{"formula": "Sn₂Si₃GeSe₁₂", "sg": "P1, no. 1", "xc": "r²SCAN", "mixing energy relative to SnGe₂Se₆ and SnSi₂Se₆ in the C2/c structure [meV per atom]": -0.328}